Calculated properties

Formula & System & Theory & Remark & Result \\
\hline
MoO$_{2}$Br$_{2}$(a) → MoO$_{2}$Br(a) + Br(a) on the Mo(321) surface with a preadsorbed aluminum density of 5.4 atoms/nm² & 1.11 nm² cell & RPBE//rev-vdW-DF2 & it may split as it lands & E$_{TS}$ − E$_{IS}$, with the adsorbed reactant as initial state 0.45 eV \\
the reaction Ir(EtCp)(cod)* → Ir(cyclo[CCH2CH2CHCHCH2CH2CH])(EtCp)* + H* on Ir(211) & cod: 1,5-cyclooctadiene & optB88-vdW//rev-vdW-DF2 & the same calculation in rev-vdW-DF2 missed its lab check; an adsorbate's ring lies on the surface, and has nearly left its metal & E$_{TS}$ − E$_{IS}$, with the adsorbed reactant as initial state 0.30 eV \\
surface reaction HCOOH* → HCO* + OH* on Rh(111) precovered with 1.9 (Cp)/nm² & 1.57 nm² cell & r²SCAN+rVV10//rev-vdW-DF2 & the same calculation in rev-vdW-DF2 missed its lab check on clean surfaces' barriers; an adsorbed state may be short-lived; the slab's lower magnetic state isn't used & E$_{TS}$ − E$_{IS}$, with the adsorbed reactant as initial state 0.21 eV \\
the reaction HfCpCl* → HfCl* + (Cp)* on Hf/N-terminated HfN(100) & - & r²SCAN+rVV10//rev-vdW-DF2 & the same calculation in rev-vdW-DF2 missed its lab check; only an estimate, as no saddle converged & E$_{TS}$ − E$_{IS}$, with the adsorbed reactant as initial state 1.92 eV \\
reaction Al(C2H5)2(Cp)* → Al(C2H5)(Cp)* + C2H5* on Al-terminated RuAl(100) & - & optB88-vdW//rev-vdW-DF2 & the same calculation in rev-vdW-DF2 missed its lab check; an adsorbate's ring lies on the surface, and has nearly left its metal & E$_{TS}$ − E$_{IS}$, with the adsorbed reactant as initial state 0.83 eV \\
reaction SiH2Cl2* → SiH2Cl* + Cl* on Si-terminated MnP-type RhSi(011) (axes b < a < c) precovered with 4.4 PF3 per nm² & 1.58 nm² cell & r²SCAN+rVV10//rev-vdW-DF2 & the same calculation in rev-vdW-DF2 missed its lab check on clean surfaces' barriers & E$_{TS}$ − E$_{IS}$, with the adsorbed reactant as initial state 1.37 eV; reverse E$_{a}$ relative to isolated adsorbed products 2.05 eV; E$_{TS}$ − E(gas-phase reactant) 1.02 eV \\
bond cleavage in SiH$_{3}$Cl* yielding SiH$_{3}$* and Cl* on the Co/Si-terminated (100) facet of CoSi decorated with Si adatoms at 13.7 nm⁻² & 1.17 nm² cell & optB88-vdW//rev-vdW-DF2 & the same calculation in rev-vdW-DF2 missed its lab check on clean surfaces' barriers & E$_{TS}$ − E$_{IS}$, with the adsorbed reactant as initial state 0.67 eV; reverse E$_{a}$ relative to isolated adsorbed products 1.80 eV; E$_{TS}$ − E(gas-phase reactant) 0.23 eV \\
reaction SiFI3* → SiFI2* + I* on Si-terminated ZrSi2(021) (axes c < a < b) & - & r²SCAN+rVV10//rev-vdW-DF2 & the same calculation in rev-vdW-DF2 missed its lab check; the saddle is mainly another motion than the bond's breaking & E$_{TS}$ − E$_{IS}$, with the adsorbed reactant as initial state 0.02 eV; E$_{TS}$ − E(gas-phase reactant) -0.68 eV \\
reaction Ru(cymene)(chd)* → Ru(cyclo[C(CH(CH2)(CH3))CHCHC(CH3)CHCH])(chd)* + H* on Ru(10-15) precovered with 11.8 H per nm² & 1.69 nm² cell, chd: 1,3-cyclohexadiene, cymene: p-cymene & r²SCAN+rVV10//rev-vdW-DF2 & the same calculation in rev-vdW-DF2 missed its lab check on clean surfaces' barriers; an adsorbate's ring lies on the surface, and has nearly left its metal; an adsorbed state may be short-lived; it may split as it lands; the barrier may be far too high, as the path may not begin at the reactant's lowest pose & E$_{TS}$ − E$_{IS}$, with the adsorbed reactant as initial state 1.21 eV \\
reaction Co(acac)2* → Co(CH3C(O)CHC(CH2)O)(acac)* + H* on Si-terminated CoSi2(111) precovered with 2.7 N(CH3)2 per nm² & 1.49 nm² cell, acac: acetylacetonate & RPBE//rev-vdW-DF2 & the reactant is unbound in this method, so this means little & E$_{TS}$ − E$_{IS}$, with the adsorbed reactant as initial state 1.07 eV \\
SiH$_{3}$CH$_{3}$* → SiH$_{2}$CH$_{3}$* + H* on Si-terminated C54-TiSi$_{2}$(111) with preadsorbed CH$_{3}$ at 10.3 nm⁻² & 1.36 nm² cell & RPBE//rev-vdW-DF2 & the surface itself rearranges; the layer rearranges into a lower form than its reference; the layer has a lower arrangement that the search missed; the barrier may be too high, as the path starts above the reactants' lowest state; counts from the reactant's rearranged layer; may include a further rebuilding of the surface; the reactant is unbound in this method, so this means little & E$_{TS}$ − E$_{IS}$, with the adsorbed reactant as initial state 3.24 eV \\
the reaction AlH(N(CH3)2)* → AlH* + N(CH3)2* on Al/Cu-terminated θ-CuAl2(101) & - & rev-vdW-DF2 & this method missed its lab check & E$_{TS}$ − E$_{IS}$, with the adsorbed reactant as initial state 0.95 eV \\